Computed values

We ran MACE-MPA-0 (machine-learned potential) on Fe$_{7}$Ga [I4/mmm] and found that its C44 is 121.0 GPa, its Hill-averaged Poisson ratio is 0.305, its speed of sound (longitudinal, polycrystalline) is 6.069 km/s, its polycrystalline transverse sound velocity is 3.212 km/s and its Θ$_{D}$ (elastic) is 465.7 K.